Calculated properties

* PbZn3S3Te [P3m1, no. 156], at the lattice parameters of HgZn3S3Te: r2SCAN0 theoretical lowest direct bandgap 2.687 eV
* TiPt2S3Se3 [P3m1]: HSE06+D3(BJ) heat of formation -0.76 eV atom⁻¹
* In2Al3AsBi4 [R3m, no. 160]: LDA near-Fermi-level density of states (DOS, window half-width ≈ 0.2 eV) 0.095 states/eV per atom
* orthorhombic perovskite KNbO3, +1.6% biaxial strain in (010), no Poisson relaxation: r2SCAN theoretical lowest direct bandgap 3.384 eV
* Ba2Zn [I4/mmm]: PBEsol (ρλ)_ab 13.82 10⁻¹⁶ Ω m², c-axis resistivity scaling figure of merit (ρ0λ) 22.97 10⁻¹⁶ Ω m²
* Sr2RuN2 [I4/mmm]: LDA lowest ω_opt(Γ) (< 0 if imaginary) 113.4 cm-1
* thortveitite-type Y2Si2O7, biaxial ε∥ = +1.5%, (100) plane: r2SCAN E(ε) − E(0) 3.677 meV atom⁻¹, avg. in-plane stress (+ = tension) 3.011 GPa
* V2CuC [R3m]: PBEsol average volume per atom 11.2 Å³ per atom
* WC-type MoP: r2SCAN (ρλ)_ab 13.19 10⁻¹⁶ Ω m², c-axis resistivity scaling figure of merit (ρ0λ) 9.170 10⁻¹⁶ Ω m²
* cubic ZrO2: r2SCAN+D3(BJ)-ATM maximum phonon frequency at Γ (simulation cell) 695.2 cm-1
* ZrGe4SiN8 [R3m]: PBEsol heat of formation -0.36 eV atom⁻¹
* Cd3ZnIn2 [P4/mmm]: r2SCAN density ρ 7.987 g/cm³, mean nearest-neighbour distance 3.022 Å, a 3.149 Å, lattice constant c 13.26 Å, average distance from the Cd site to the atoms in its nearest-neighbour shell 3.174 Å
* orthorhombic Ba2In2O5, +2% biaxial strain in (001), no Poisson relaxation: MS-B86bl E(ε) − E(0) 8.156 meV atom⁻¹, avg. in-plane stress (+ = tension) 3.985 GPa
* Sc3InS (scandium indium sulfide) [Pm-3m, no. 221]: PET-MAD-S 1.6 (machine-learned potential) K0 81 GPa
* Zn3InAlS6 [R3m]: HSE06+D3(BJ) theoretical lowest direct bandgap 0.857 eV, hole effective mass mh* harmonically averaged over directions 0.452 m_0
* CsAsSTe [R3m]: PBEsol K0 37 GPa
* CdHgBe2Te4 [P3m1]: evGW0@PBEsol theoretical lowest direct bandgap 1.331 eV
* ordered Sc0.5In0.5N [R-3m, no. 166], under an applied pressure of 8 GPa: PBEsol (remark: without LO-TO splitting) highest phonon wavenumber at q = 0 (without LO–TO splitting) 611 cm-1
* intermetallic CdLaYAl [F-43m, no. 216]: r2SCAN near-Fermi-level density of states (DOS, window half-width ≈ 0.2 eV) 0.709 states/eV per atom, mean carrier speed at the Fermi energy 3.428 10⁵ m/s, intraband plasma frequency ωp (isotropic average) 3.165 eV, orientationally averaged ρλ figure of merit 20.84 10⁻¹⁶ Ω m²
* ordered Ta0.5Nb0.5Ge0.5Si1.5 [P4mm, no. 99]: PBEsol near-Fermi-level density of states (DOS, window half-width ≈ 0.4 eV) 0.301 states/eV per atom, maximum phonon frequency at Γ (simulation cell) 347.5 cm-1
* ordered InP0.8As0.2 [I-4m2, no. 119]: r2SCAN+SOC effective mass of electrons 0.06 m_0
* Cu2TeI6 [R-3, no. 148]: HSE06+D3(BJ) theoretical band gap 2.02 eV
* ordered In0.5Ga0.5BP2 [Amm2, no. 38]: PET-MAD-S 1.6 (machine-learned potential) (remark: without LO-TO splitting) highest phonon wavenumber at q = 0 (without LO–TO splitting) 677 cm-1
* Cu2SO [Fmmm, no. 69]: HSE06 (remark: doubtful: it relaxed to a cell whose proportions differ from the given one's by over 8%) near-Fermi-level density of states (DOS, window half-width ≈ 0.4 eV) 0.194 states/eV per atom, maximum phonon frequency at Γ (simulation cell) 575.9 cm-1, ΔE_mix vs. P42/mmc CuO and P42/mmc CuS 74.94 meV atom⁻¹